When Sn substituting for Si in MgLaRhSi2 (I-4m2) (1 in 10) is calculated with r2SCAN+SOC, the near-Fermi-level density of states (DOS, window half-width ≈ 0.4 eV) is 0.471 states/eV per atom.
When LiCaBi(100) (Pnma) (15.4 Å slab) is calculated with HSE12s, the E_vac − E_CBM is 2.83 eV.
We ran SOGGA on Li substituting for Ge in β-Ge3N4 (P63/m) (1 in 18) and found that its total magnetic moment per cell is 2.999 μB and its maximum local spin moment is 0.481 μB.
When Sr2Sb2Te(101) (I4/mmm) (12.5 Å slab) is calculated with r2SCAN+SOC, the E_vac − E_CBM is 2.54 eV.
When Fe3Al2B2(100) (Cmmm) (4.3 Å slab) is calculated with DFT (PBEsol), the magnetization M is 0.56 μB per atom.
When In_{Ga} (site 3 of 5) in Ga5Al3N7P (P3m1) (substitution level 1/15) is calculated with r2SCAN+D4, the calculated E_LUMO − E_HOMO is 0.000 eV.
When Ca2AlBiO6 (P2_1/c) is calculated with DFT (PBEsol), the B0 is 152 GPa.
When Mg3SSe2(010) (Cc) (6.2 Å slab) is calculated with r2SCAN+rVV10, the E_vac − E_CBM is 2.89 eV.
When tolovkite (IrSbS) is calculated with TASK, the harmonic average of the effective mass of holes over crystal directions is 0.451 m_e.
When Y3FeAl3Sn2(10-10) (P-62m) (12.4 Å slab) is calculated with HSEsol (remark: doubtful: it includes the strain energy of another functional's geometry), the surface formation energy is 1.27 J/m^2.
When a (0001) thin film of Sc4Ir2Si (about 15 Å thick, orientation given in the ordered crystal's axes, with yttrium in place of the outermost scandium) is calculated with DFT (PBEsol), the near-Fermi-level density of states (DOS, window half-width ≈ 0.2 eV) is 0.526 states/eV per atom.
When a neutral P-on-Pd antisite (4-fold site) in La2Pd4P3 (C2) (36-atom cell) is calculated with DFT (PBEsol), the near-Fermi-level density of states (DOS, window half-width ≈ 0.4 eV) is 0.320 states/eV per atom.
When Sn_{Tl} in Na2AgTlF6 (R3) (substitution level 1/4) is calculated with r2SCAN meta-GGA, the cell parameter a is 5.838 Å, the unit-cell parameter c is 15.23 Å, the average nearest-neighbor distance at the 6-coordinate dopant site is 1.981 Å and the change in average atomic volume is 0.254 %.
We ran HSE06 hybrid DFT on P_{O} (4-fold site) in Ca2SnO4 (calcium orthostannate) (Pbam) (substitution level 1/16) and found that its cell parameter a is 5.841 Å, its cell length b is 10.02 Å, its unit-cell parameter c is 3.287 Å, its average nearest-neighbor distance at the 4-coordinate dopant site is 2.605 Å and its change in average atomic volume is 5.578 %.
When ordered Hf0.5Ti0.5Zr2Ga2 (P4/m) is calculated with HSE06 hybrid DFT (remark: doubtful: a missing or small moment may come from starting with too little spin, or none), the ΔH_mix relative to HfZr2Ga2 (P4/mbm) and TiZr2Ga2 (P4/mbm) is -4.612 meV per atom.
When neutral O_{i} in BaCaGa (P4/nmm) (24-atom supercell, referenced to the pure elements) is calculated with DFT (PBEsol), the formation enthalpy is -4.99 eV.